Calculations on the reaction RuCp(CO)* → Ru(Cp)* + CO* on Ru(10-11) with harmonic transition-state theory on r2SCAN+rVV10//rev-vdW-DF2 (remark: the same calculation in rev-vdW-DF2 missed its lab check on barriers) yield a decadic logarithm of the forward rate coefficient in s⁻¹ at 200 °C of 7.3, a decadic logarithm of the forward rate coefficient in s⁻¹ at 300 °C of 8.4, a decadic logarithm of the forward rate coefficient in s⁻¹ at 400 °C of 9.1 and a lg(k_rev/s⁻¹) at 300 °C, site-normalised, unit coverages of 7.5. Calculations on the dissociation of adsorbed OH into adsorbed H and O on Al/Sc-terminated Al3Sc(111) with optB88-vdW//rev-vdW-DF2 (remark: the same calculation in rev-vdW-DF2 missed its lab check) yield a forward barrier Ea,fwd, referenced to the adsorbed reactant of 0.89 eV. With LDA + Kubo-Greenwood on PBEsol geometries, we obtain for a random distribution of niobium vacancies in NbSi2 (space group P6_222, #180) (concentration 17% on the niobium sublattice, 5.8 per 100 sites overall, frozen ions, orientationally averaged) (remark: not checked against measurements) an electrical resistivity in the T → 0 limit of 205 micro-ohm cm and a specific residual resistivity of the defects ρ0/c of 35 μΩ cm per % of sites. Calculations on Be and Si co-doped wurtzite GaN (8.33% and 8.33% of cation sites, respectively) (stress-free, Ga40Be4Si4N48 SQS supercell, one configuration, monodomain) with r²SCAN (remark: the same calculation in r2SCAN+rVV10 missed its lab check) yield a piezoelectric tensor component d33 of 2.0 pm/V, a piezoelectric tensor component d31 of -1.1 pm/V, a piezoelectric tensor component d15 of -2.2 pm/V and an effective piezoelectric coefficient d33,f of a clamped film along c of 1.44 pm/V. With r2SCAN molecular dynamics, we obtain for one impact of a neutral 50 eV Ar atom on adsorbate-free Si0.5Ge0.5(100) with p(2×2) dimer buckling (incident at 75° from the normal, on a line that passes 1.98 Å from Ge at the top and 1.95 Å from Si 0.9 Å below the top, slab at 0 K, at the moment of the greatest force on the projectile) (remark: one trajectory, not a mean) a total force on the impinging particle of 9.3 eV/Å, a nearest-neighbour projectile–Ge separation dNN of 2.06 Å, a vertical distance of the projectile below the host's top atom (negative above it) of -1.44 Å and a kinetic energy of the projectile of 45.46 eV. Calculations on substitutional C at the Si site 4.9 Å below the Ni/Si-terminated NiSi(111) surface (unit cell with b < a < c) with r2SCAN+rVV10 on rescaled rev-vdW-DF2 geometries (remark: the same calculation in rev-vdW-DF2 missed its lab check on pure metals) yield an energy cost of replacing one silicon atom by carbon, relative to gaseous CH4 less 2 H2 and to solid silicon of 4.51 eV. With LAK on r2SCAN geometries, we obtain for an O atom (bonded to 4 In; 3.12 Å from the defect) at an O vacancy (charge 0; the missing O was bonded to 4 In; nearest metals In at 2.0 Å, In at 2.0 Å, In at 2.4 Å, In at 2.7 Å and In at 4.0 Å) in amorphous-phase In2O3 (remark: such values missed their lab check; a learned potential made the glass; it may ionize in a larger cell) an electric quadrupole coupling constant C_Q of the O-17 nucleus of -1.41 MHz. With HSE06, we obtain for an N dangling bond (backed by two Al and one Ga) near the interface of SiO2 on the polar faces of Al0.25Ga0.75N (1.0 Å into the Al0.25Ga0.75N from interface 2, the N face, (000-1), of Al0.25Ga0.75N against SiO2) (remark: one site in one model) a total spin moment in charge state -1 of 0.00 Bohr magnetons, a length of the shortest bond formed by the N atom, with Al, charge state -1 of 1.797 Å and an IAO charge on the nitrogen atom (q = -1) of -1.06 e. With HSE06 on r2SCAN geometries, we obtain for an O atom (of a hydroxyl; neighbours Ga at 1.89 Å (which has 4 O), Zn at 2.03 Å (4 O); H at 0.984 Å; 0.98 Å from the defect) at interstitial H (charge +1; as a hydroxyl; nearest metals Ga at 2.3 Å, Ga at 2.4 Å, Zn at 2.6 Å, Zn at 2.6 Å and Ga at 2.9 Å) in amorphous-phase InGaZnO4 (remark: such values missed their lab check; a learned potential made the glass) an electric quadrupole coupling constant C_Q of the O-17 nucleus of 7.65 MHz and a quadrupole asymmetry parameter η of 0.37. Calculations on gaseous PO2F (name: fluorodioxophosphorus) with CCSD(T)//ωB97X-D3(BJ) (remark: not checked against measurements) yield a first vertical ionization energy of 13.17 eV, an adiabatic ionisation potential (AIP) of 12.81 eV, an EA_v of 0.61 eV, an adiabatic electron affinity of 1.90 eV and an anion vertical detachment energy of 3.15 eV. With r²SCAN, we obtain for an O atom (of a hydroxyl; neighbours Zn at 1.96 Å (which has 4 O), Zn at 2.03 Å (5 O), In at 2.25 Å (5 O); H at 1.040 Å; 1.04 Å from the defect) at an O vacancy holding two H (charge +2; as one H on metal and a hydroxyl; the missing O was bonded to 1 In and 3 Zn; nearest metals Zn at 1.8 Å, In at 2.0 Å, Zn at 2.4 Å, Zn at 2.4 Å and In at 3.6 Å) in In-Ga-Zn oxide (amorphous, 5:1:6 metal atomic ratio) (remark: not checked against measurements; a learned potential made the glass; includes a lasting rearrangement of the glass; without the cell's charged background, about 0.2 eV higher per unit of positive charge; with the core hole its sign may differ) an initial-state ΔBE(O 1s) vs. the O mean in the defect-free film of 0.35 eV and an O 1s binding energy shift in the initial-state approximation, relative to the same atom without the defect of 0.61 eV. Calculations on the reaction PhSH → SPh* + H* (by S-H scission, on the surface's metal atoms; PhSH = benzenethiol) on TiN(100) (clean surface) (slab cell with a surface area of 1.16 nm²) with rev-vdW-DF2//r2SCAN+rVV10 (remark: r2SCAN+rVV10 missed its lab check on barriers; a structure isn't fully relaxed) yield a reaction barrier from the adsorbed state of 0.39 eV and an energy of the transition state with respect to the separated reactants of -0.64 eV.